DFT results

With r2SCAN, we obtain for Sr4CdPbP2As2 (space group Pm) a cell volume per atom of 30.3 A^3/atom.
With PBEsol, we obtain for KCuCl2 (space group I-42d) ((001) plane strained biaxially by -0.75%) a cell volume per atom of 23.3 A^3/atom.
With HISS, we obtain for Pt4AgCu5 (space group Pmmm) a computed energy gap of 0.00 eV.
Calculations on ZrTa2Hf3 (space group P4/mmm) with HSE06 yield a computed energy gap of 0.00 eV.
With r2SCAN, we obtain for NbAsS (space group Immm) a ΔEf of -0.82 eV/atom.
With GAM, we obtain for TaNi2Al3 (space group P4/mmm) an incompressibility of 160 GPa.
Calculations on SrPtCu4 (space group P-6m2) with PET-OMAD-S (machine-learned potential) yield an incompressibility of 106 GPa.
Calculations on LiCaP (space group P-6m2) with PBEsol yield a conduction-band effective mass of 0.64 m_e.